Computed values

[r2SCAN] α-cristobalite SiO2 [#92]: relative energy vs. the P3221 polymorph = 6.28 meV per atom
[PET-OMat-S (machine-learned potential)] α-quartz GeO2 [P3121]: relative energy vs. the P3221 polymorph = -0.77 meV per atom